At the DFT-HSE06 level, RhGe2 (No. 225) (using the RhSn2 cell parameters) shows a lowest optical phonon at the zone centre (negative if imaginary) of 71.39 cm⁻¹.
According to r²SCAN+D3(BJ), Y2O2BrI (P4mm) has a lowest optical phonon at the zone centre (negative if imaginary) of 63.28 cm⁻¹.
At the Stillinger-Weber (force field) level, Cd2Hg2ZnSe5 (R3m) (+1.2% biaxial strain in the (10-10) plane) shows a lowest optical phonon at the zone centre (negative if imaginary) of 30.04 cm⁻¹.
At the WC level, BaCdTe2 (No. 119) shows a lowest optical phonon at the zone centre (negative if imaginary) of 50.90 cm⁻¹.